r2SCAN gives RuNi2Ga3 in P4/mmm, No. 123 a lattice parameter a of 3.001 Å and a unit cell dimension c of 8.338 Å.
HSE06 gives the ZrCoPt2 (100) surface in I4/mmm, No. 139 (t_film = 3.9 Å) a work function φ of 4.47 eV.
PBEsol predicts that the ordered FeGe0.5Si0.5 (110) surface in P4/mmm, No. 123 (t_film = 3.9 Å) has a work function φ of 4.76 eV.
r2SCAN+SOC gives the PdAuIn2 (10-10) surface in P-3m1, No. 164 (t_film = 14.5 Å) an electronic DOS in a window of about ±0.2 eV centered on the Fermi energy of 0.357 states/eV per atom.